First-principles data

ilmenite-type lithium niobate (R3̄, no. 148), point defect Ir_Nb, 1 in 8 by DFT (PBEsol) => net spin moment of the cell 2 μB, largest spin moment on one atom 0.882 μB
(110) Pd₂NiAu surface (P4/mmm, no. 123), 3.9 Å film by DFT (PBEsol) => calculated band gap 0.0 eV
Rb₂TcF₆ (P3̄m1, no. 164), point defect Va_Rb[0], 27-atom cell by hybrid DFT (HSE06) (remark: doubtful: the average over energy may be far from the value at the Fermi level itself, and can even change the other way) => density of states within about 0.4 eV of the Fermi level 0.361 states/eV per atom
(0001) Co₂Si₃ surface (P3̄m1, no. 164), 13.9 Å film by DFT (r2SCAN) => density of states within about 0.2 eV of the Fermi level 0.272 states/eV per atom, spin polarisation near the Fermi level 41.71 %, largest spin moment on one atom 0.491 μB